DFT results

A Zn atom (bonded to 5 O at 1.97 to 2.47 Å) in a-InGaZnO (In:Ga:Zn = 1:3:6) (defect-free quenched configuration #1) was studied in HSE06 on r²SCAN geometries (remark: such values missed their lab check; a learned potential made the glass), where its QCC C_Q for Zn-67 equals -22.1 MHz.

Within r²SCAN+rVV10//rev-vdW-DF2, the elementary step CH₃CH₂I* + * → CH₂CH₂I* + H* on Mo(110) (remark: not checked against measurements) is found to have a Δ_rE for separately adsorbed species of 0.28 eV.

Substitutional S on the O site in β-Ga₂O₃ (neutral defect on the three-coordinate oxygen site bonded to two octahedral gallium atoms) was studied in DFT-PBEsol, where its minimum sulfur–gallium separation r_min equals 2.18 angstrom, its S–Ga stretching force constant for the nearest Ga atom equals 10.6 eV/Å², its interatomic distance r(S–Ga) to the 2nd through 3rd closest Ga atoms equals 2.27 angstrom and its S–Ga stretching force constant for the 2nd to 3rd nearest Ga atoms equals 7.1 eV/Å².

Mo(NH)F₃* + H* → Mo(NH)F₂* + HF* on the Mo/N-terminated β-Mo₂N(001) surface was studied in harmonic transition-state theory on rev-vdW-DF2 (remark: this method missed its lab check on barriers), where its log10 k_fwd (s⁻¹ per site, unit coverages) at 200 °C equals -10.7, its log10 k_fwd (s⁻¹ per site, unit coverages) at 300 °C equals -6.3, its log10 k_fwd (s⁻¹ per site, unit coverages) at 400 °C equals -3.3 and its log10 k_b (s⁻¹ per site, unit coverages) at 300 °C equals 9.3.

An In atom (bonded to 6 O; 2.54 Å from the defect) at interstitial H (charge +1; as a hydroxyl; nearest metals Ga at 2.4 Å, In at 2.5 Å, Zn at 2.6 Å, In at 2.6 Å and Zn at 3.0 Å) in amorphous In-Ga-Zn oxide (In:Ga:Zn = 2:1:1) was studied in HSE06 on r²SCAN geometries (remark: such values missed their lab check, which had only other elements; a learned potential made the glass; the sign means little, as η is near 1), where its indium-115 quadrupolar coupling C_Q equals 220 MHz.

Within DFT-HSE06, Ag on Ga's site in InGaZnO4 (P2/m) (Ga and Zn ordered in rows, charge +1, spin 1/2, about Cs symmetry, nucleus: O with 2 Zn at 1.99 to 2.00 Å, 1 Ga at 2.14 Å and 1 Ag at 2.25 Å, with the most spin) is found to have an integrated p spin density inside the atomic PAW sphere of 0.526 electrons.

Within DFT-r2SCAN, one added water molecule (whole or as two hydroxyls) in amorphous In-Zn oxide (In:Zn = 2:1) (at a site beside a void where it rests at charge 0 as two hydroxyls, with O bonded to In at 2.20 Å, In at 2.31 Å, In at 2.40 Å, and O bonded to Zn at 2.02 Å, In at 2.26 Å) (remark: a learned potential made the glass; not checked against measurements, and a related check on crystals missed; one site in one model) is found to have an energy of two hydroxyls relative to the intact molecule of -0.28 eV.

Within HISS, a substitutional Se atom in Ge (net magnetization 1 μB (q = +1), 0 μB (q = 0)) (remark: such values missed their lab check) is found to have an emission linewidth at 0 K for electron capture by the +1 charge state of 0.04 eV and a FWHM at 0 K of the luminescence from hole capture by a centre of charge 0 of 0.04 eV.

Within DD-PBE0 on HSE06 geometries, a Hf interstitial in m-HfO₂ (charge -1, spin 1/2, about C1 symmetry, nucleus: Hf with 7 O at 2.03 to 2.27 Å, 5.09 Å from the atom with the most spin) (remark: hardly checked against measurements for such a metal; the orbital term is left out, and may be large; the isotropic part lacks core polarization) is found to have an A_iso(¹⁷⁷Hf) of 11.3 MHz and an axial part (A∥ − A_iso)/2 of the ¹⁷⁷Hf hyperfine tensor of -0.32 MHz.

the aqueous complexation of [Ru(H₂O)₆]³⁺ with the dianion C₃H₂O₄²⁻ yielding [Ru(C₃H₂O₄)(H₂O)₄]⁺ plus 2 H₂O (ligand, in any protonation state: malonate) was studied in r²SCAN-D4/SMD//B3LYP-D4 with no outer waters (remark: the same calculation in ωB97M-V/SMD missed its lab check; the method's mean absolute error on like measurements is 8.8 log units), where its log stability constant (log₁₀ K) at 25 °C equals 29.0.

Within LAK + Landauer transport, the Si-terminated fluorite CoSi2(111) / about 10 Å of melt-quenched TaN / Si-terminated fluorite CoSi2(111) junction (lowest total energy of 3 small trial structures, bottom layer first, close-packed directions parallel, both leads aligned with one another) (remark: the same calculation in r2SCAN missed its lab check on sharp joins of pure metals; a learned potential made the glass) is found to have a specific resistance (resistance × area) of 5.00 fΩ m², a 1 − T̄ (T̄ = mean electron transmission probability) of 80.4 % and an area-normalized Landauer conductance of 0.1607 ×10¹⁵ S/m².

Within r²SCAN+rVV10, the band of the O-H stretch of OH bonded to Si (2 modes per cell) at the reacting site before the step O-H* + Ru(EtCp)(dmpd) → O-Ru(EtCp)* + Hdmpd (dmpd = 2,4-dimethylpentadienyl) on hydroxylated α-cristobalite SiO₂(101) (single silanols, 4.9 OH/nm²) (cell area 1.6 nm²) (remark: such values missed their lab check in r2SCAN+rVV10) is found to have a mean harmonic wavenumber weighted by IR intensity of 3773 cm⁻¹, a Morse-corrected vibrational frequency of 3582 cm⁻¹ and a harmonic wavenumber after deuteration (H → D) of 2747 cm⁻¹.

the gas-phase dissociative ionization e⁻ + GeH3(iPr) → GeH3 + iPr⁺ + 2 e⁻ was studied in r²SCAN-D4//ωB97X-D3(BJ) (remark: not checked against measurements), where its thermochemical reaction threshold ΔE(0 K) equals 10.14 eV.

Within harmonic transition-state theory on optB88-vdW//rev-vdW-DF2, the elementary step CH₃C(CH)CH₃* + * → CH₃C(CH)CH₂* + H* on Cu(111) (remark: the same calculation in rev-vdW-DF2 missed its lab check on barriers) is found to have a 200 °C forward rate constant, log10(k/s⁻¹) of 1.5, a 300 °C forward rate constant, log10(k/s⁻¹) of 3.4, a 400 °C forward rate constant, log10(k/s⁻¹) of 4.7 and a log10 k_b (s⁻¹ per site, unit coverages) at 300 °C of 7.3.

An O atom (bonded to 1 In, 1 Ga and 1 Zn; 3.20 Å from the defect) at an O vacancy holding one H (charge +1; as H on metal; the missing O was bonded to 2 Ga and 1 Zn; nearest metals Ga at 1.8 Å, Zn at 2.1 Å, Ga at 2.3 Å, Zn at 2.9 Å and In at 3.2 Å) in amorphous In-Ga-Zn oxide (In:Ga:Zn = 2:1:2) was studied in LAK on r²SCAN geometries (remark: such values missed their lab check; a learned potential made the glass), where its C_Q (e²qQ/h) of ¹⁷O equals 3.75 MHz.

Within PBE0-D3(BJ)/SMD//B3LYP-D4 with no outer waters, the aqueous conversion of [Pb(NO3)(OH)(H2O)2] (roughly square pyramidal, singlet, ligand bound by 2 O) to [Pb(NO3)(OH)] (trigonal pyramidal, singlet, ligand bound by 2 O) (balanced by liquid water; ligand, in any protonation state: nitrate) (remark: not checked against measurements) is found to have a standard Gibbs energy difference (products − reactants) at 25 °C of -3.0 kJ mol⁻¹.